Simulation summary

compound & theory & result \\
\hline
orthorhombic Mo$_2$C (101) on a 1T-PtTe$_2$ (0001) substrate & r2SCAN+rVV10 & work of separation 2.04 J/m²; shortest distance across 2.62 Å; contact potential -0.436 eV \\
MAX-phase Ti$_2$AlN (0001) on a hexagonal Ti$_2$InN (0001) substrate, lattice match 2 & r2SCAN+rVV10 & work of separation 5.12 J/m²; shortest distance across 3.00 Å; contact potential 0.0495 eV \\
triclinic Ca$_2$V$_2$O$_7$ (100) on a tetragonal BaS$_3$ (001) substrate & r2SCAN+rVV10 & work of separation 0.482 J/m²; shortest distance across 2.76 Å; interface dipole -2.01 eV \\
monoclinic Al$_2$O$_3$ (100) on an orthorhombic RuAs$_2$ (010) substrate & r2SCAN+rVV10 & work of separation 0.612 J/m²; shortest distance across 2.73 Å; interface dipole 0.889 eV \\